When the aqueous conversion of [YF(OH)(H2O)6]⁺ (dodecahedral, singlet) to [YF(OH)(H2O)4]⁺ (octahedral, singlet) (balanced by liquid water) is calculated with ωB97M-V/SMD//B3LYP-D4 with no outer waters (remark: not checked against measurements), the ΔG°(25 °C) is 0.6 kJ/mol.

When the aqueous conversion of [Hg(C2O4)(H2O)3] (distorted square pyramidal, singlet, ligand bound by 2 carboxyl O) to [Hg(C2HO4)(OH)] (linear, singlet, ligand bound by 1 carboxyl O, protonated at carboxyl O) (balanced by liquid water; ligand, in any protonation state: oxalate) is calculated with LC-ωPBE-D3(BJ)/SMD//B3LYP-D4 with no outer waters (remark: not checked against measurements), the ΔG°(25 °C) is -13.5 kJ/mol.

We ran ωB97M-V/SMD//B3LYP-D4 with no outer waters on the aqueous conversion of [Co(C2H4NO2)(H2O)4]²⁺ (octahedral, singlet, ligand bound by 1 amine N and 1 carboxyl O) to [Co(C2H4NO2)(H2O)5]²⁺ (octahedral, quintet, ligand bound by 1 carboxyl O) (balanced by liquid water; ligand, in any protonation state: glycinate) (remark: not checked against measurements) and found that its ΔG°(25 °C) is 46.3 kJ/mol.

We ran ωB97M-V/SMD//B3LYP-D4 with no outer waters on the aqueous conversion of [Ce(H3SiO4)(OH)(H2O)6]⁺ (square antiprismatic, doublet, ligand bound by 1 O, protonated at O ×3) to [Ce(H3SiO4)(OH)(H2O)5]⁺ (capped trigonal prismatic, doublet, ligand bound by 1 O, protonated at O ×3) (balanced by liquid water; ligand, in any protonation state: silicate) (remark: not checked against measurements) and found that its ΔG°(25 °C) is 7.4 kJ/mol.